First-principles data

Compound & Space group & Functional & Result \\
\hline
SnS & P2$_1$2$_1$2$_1$ & r2SCAN+rVV10 & distance to the next valence band 0.00 eV \\
AuSn$_3$Te$_4$ & R3m & r2SCAN+rVV10 & wavelength (dip in reflectance) 440 nm; reflectance (dip in reflectance) 59 % \\